DFT results

Within r2SCAN with semicore states, amorphous InGaZnO_x (In/Ga/Zn molar ratio 3/1/1) (undefected) (remark: such values missed their lab check; a learned potential made the glass) is found to have a mean size of the quadrupole coupling C_Q of ⁶⁷Zn, highest of 8 quenched samples of 26.1 MHz, a 1σ inter-sample scatter of the mean ⁶⁷Zn NQCC magnitude, C_Q, over 8 quenched models of 2.2 MHz, a mean size of the quadrupole coupling C_Q of ⁷¹Ga, mean over 8 quenched samples of 18.4 MHz, an average magnitude of the ⁷¹Ga quadrupole coupling constant C_Q, minimum of 8 quenched samples of 16.8 MHz, a gallium-71 mean absolute C_Q (max of 8 quenched samples) of 21.7 MHz and a 1σ variation of the mean ⁷¹Ga C_Q magnitude across 8 quenched samples of 1.7 MHz.
The 36 Zn atoms in amorphous InGaZnO_x (In/Ga/Zn molar ratio 5/1/6) (undefected host, quenched structure no. 6) was studied in HSE06 on r2SCAN geometries (remark: such values missed their lab check; a learned potential made the glass), where its avg. ⁶⁷Zn QCC magnitude (C_Q, all sites) equals 21.5 MHz, its average absolute nuclear quadrupole coupling constant (C_Q) of ⁶⁷Zn for the 31 sites with 4-fold oxygen coordination equals 22.1 MHz and its average absolute nuclear quadrupole coupling constant (C_Q) of ⁶⁷Zn for the 5 sites with 5-fold oxygen coordination equals 17.8 MHz.